First-principles data

| Compound | Space group | System | Functional | Theoretical band gap [eV] | lab value |
|---|---|---|---|---|---|
| CdSnPAs | I212121 | - | HSE12 | 0.96 | - |
| BeZn3S4 | R3m | - | hybrid DFT (HSE06) | 3.83 | - |
| NbPt | P2/m, #10 | - | HISS | 0.00 | NbPt (phase not stated): band gap 0 eV (a metal, no gap) |
| Pb3CdS2Se2 | R3m | +3.6% shear strain between [11-20] and [1-100] | hybrid DFT (HSE06) | 0.98 | - |
| LiLuPtSn | F-43m, #216 | - | hybrid DFT (HSE06) | 0.99 | - |
| Ni7Ge | Fm-3m | +2.4% biaxial strain in the (001) plane | r2SCAN+rVV10 | 0.00 | - |
| CaLa₂ZrO₆ | R-3, #148 | - | HISS | 6.73 | - |
| Rb₂AuBr | Cmcm, #63 | using the Rb₂AuCl cell parameters | CAM-B3LYP | 3.49 | - |